When the aqueous SiF₃-CH₂SiH₃ + H2O reaction (Si–C cleavage, cluster model of SiC or SiCO) (+3 explicit H2O, pure H2O, associative) is calculated with ωB97M-V/SMD//B3LYP-D4 (remark: this method missed its lab check), the Gibbs free energy of the product complex relative to the separated reactants at 25 °C is -50.7 kJ/mol.
When the H₃O⁺-promoted hydrolysis of the Si–N bond of the Si3N4 model cluster Si(NH₂)₂F-NHSiH₃ in water (no further explicit waters, etchant at 1 mol/L, associative path) is calculated with ωB97M-V/SMD//B3LYP-D4 (remark: this method missed its lab check; with so few waters the separated reactants lie too high, so the etchant seems too reactive), the Gibbs free energy of the product complex relative to the separated reactants at 25 °C is -83.5 kJ/mol.
We ran r2SCAN-D4/SMD//B3LYP-D4 on Si–Si bond cleavage in the SiGeSn cluster model Si(SiH₃)(SnH₃)(OH)-SiH₃ by F⁻ in aqueous solution (with 3 extra explicit water molecules and 1 M etchant, via an associative route) (remark: this method missed its lab check) and found that its Gibbs free energy of the product complex relative to the separated reactants at 25 °C is -50.1 kJ/mol.
When the silicon nitride wet-etch step in which aqueous HF with H₃PO₄ breaks the Si-N bond of the model cluster Si(NHSiH₃)₃-NH₂ (associative mechanism, 3 additional explicit waters, preformed etchant complex at 1 mol/L) is calculated with PBE0-D3(BJ)/SMD//B3LYP-D4 (remark: this method missed its lab check), the Gibbs free energy of the product complex relative to the separated reactants at 25 °C is -82.4 kJ/mol.
We ran ωB97M-V/C-PCM//B3LYP-D4 on the aqueous SiHF₂-GeH₃ + HF₂⁻ reaction (Si–Ge cleavage, SiGe cluster model) (with 3 extra explicit water molecules and 1 M etchant, via an associative route) (remark: this method missed its lab check) and found that its Gibbs free energy of the product complex relative to the separated reactants at 25 °C is -125.5 kJ/mol.
We ran LC-ωPBE-D3(BJ)/SMD//B3LYP-D4 on the splitting of Ge(OH)₃-OSi(OH)₃ (model cluster for the oxide of SiGe) at its Ge–O bond by HF together with H₃O⁺ in aqueous medium (associative mechanism, 3 additional explicit waters, preformed etchant complex at 1 mol/L) (remark: this method missed its lab check) and found that its Gibbs free energy of the product complex relative to the separated reactants at 25 °C is 26.4 kJ/mol.
When the aqueous cleavage of the Si-N bond of Si(NH2)2F-NHSiH3 (a cluster model of silicon nitride) by acetic acid (with 3 extra explicit water molecules and 1 M etchant, via an associative route) is calculated with ωB97M-V/SMD//B3LYP-D4 (remark: this method missed its lab check), the Gibbs free energy of the product complex relative to the separated reactants at 25 °C is -40.2 kJ/mol.
We ran LC-ωPBE-D3(BJ)/SMD//B3LYP-D4 on F⁻-induced Si–N bond scission in Si(NH₂)₂(OH)-NHSiH₃ (a cluster representing silicon nitride) in water (with 3 extra explicit water molecules and 1 M etchant, via an associative route) (remark: this method missed its lab check) and found that its Gibbs free energy of the product complex relative to the separated reactants at 25 °C is 20.8 kJ/mol.
When the aqueous cleavage of the B-O bond of B(OH)2-OSi(OH)3 (a cluster model of borosilicate glass) by water (3 further explicit waters, in pure water, associative path) is calculated with r2SCAN-D4/SMD//B3LYP-D4 (remark: this method missed its lab check), the Gibbs free energy of the product complex relative to the separated reactants at 25 °C is 6.8 kJ/mol.
We ran DLPNO-CCSD(T)/CBS//B3LYP-D4 plus ωB97M-V/SMD solvation on the breaking of the silicon-silicon bond in Si(OH)₃-SiH₃ (a molecular model of silicon) by the F⁻ ion in water (with 4 extra explicit water molecules and 1 M etchant, via an associative route) (remark: this method missed its lab check) and found that its Gibbs free energy of the product complex relative to the separated reactants at 25 °C is -91.3 kJ/mol.
We ran PBE0-D3(BJ)/SMD//B3LYP-D4 on the Ge(GeH₃)(SiH₃)(OH)-GeH₃/OH⁻ etch reaction (SiGe cluster model, Ge-Ge bond breaking, aqueous) (with 3 extra explicit water molecules and 1 M etchant, via an associative route) (remark: this method missed its lab check) and found that its Gibbs free energy of the product complex relative to the separated reactants at 25 °C is 30.3 kJ/mol.
When the cleavage of the Si–O bond by HF in water for the Si(OSiH₃)₂(OH)-OH cluster model of SiO₂ (with 3 extra explicit water molecules and 1 M etchant, via an associative route) is calculated with LC-ωPBE-D3(BJ)/SMD//B3LYP-D4 (remark: this method missed its lab check), the Gibbs free energy of the product complex relative to the separated reactants at 25 °C is 6.7 kJ/mol.
When splitting of Si(OSiH₃)₃–CH₃ (a cluster mimicking low-k organosilica) at the Si–C bond by NH₂O⁻ under aqueous conditions (with 3 extra explicit water molecules and 1 M etchant, via an associative route) is calculated with ωB97M-V/SMD//B3LYP-D4 (remark: this method missed its lab check), the Gibbs free energy of the product complex relative to the separated reactants at 25 °C is -93.6 kJ/mol.
We ran ωB97M-V/C-PCM//B3LYP-D4 on the aqueous Zr(OH)₂F-OZr(OH)₃ + HF₂⁻ reaction (Zr–O cleavage, ZrO₂ cluster model) (plus 3 explicit H2O, etchant conc. 1 M, route beginning with attachment of the incoming group to the metal) (remark: this method missed its lab check; includes the metal's uptake of water; the metal may hold too few waters; forms with a further bridge, which can be much lower, were left out) and found that its Gibbs free energy of the product complex relative to the separated reactants at 25 °C is -204.9 kJ/mol.
We ran LC-ωPBE-D3(BJ)/SMD//B3LYP-D4 on the SiH₂(OH)-Si(SiH₃)(GeH₃)₂/HF₂⁻ etch reaction (SiGe cluster model, Si-Si bond breaking, aqueous) (with 3 extra explicit water molecules and 1 M etchant, via an associative route) (remark: this method missed its lab check) and found that its Gibbs free energy of the product complex relative to the separated reactants at 25 °C is -75.3 kJ/mol.
We ran PBE0-D3(BJ)/SMD//B3LYP-D4 on Sn–N bond cleavage in Sn(OH)₃-NHSn(OH)₃ (a cluster model of an oxidized tin nitride surface) by HF₂⁻ in aqueous solution (plus 3 explicit H2O, etchant conc. 1 M, route beginning with attachment of the incoming group to the metal) (remark: this method missed its lab check; includes the metal's uptake of water; the metal may hold too few waters; forms with a further bridge, which can be much lower, were left out) and found that its Gibbs free energy of the product complex relative to the separated reactants at 25 °C is -117.2 kJ/mol.